{"formula": "H adatom on free-standing monolayer h-BN", "xc": "rev-vdW-DF2", "thermodynamically stable charge state with the Fermi level at mid-gap [e]": -1}
{"formula": "CH3CH(CH3)NC(CH3)NC(CH3)CH3* → CH3CH(CH3)NC(CH3)NC(CH2)CH3* + H* step on the Ni-terminated δ-Ni2Si(100) slab (axes b < a < c)", "xc": "RPBE//rev-vdW-DF2", "remark": "not checked against measurements", "energy change of the surface reaction, each species adsorbed on its own [eV]": 0.16}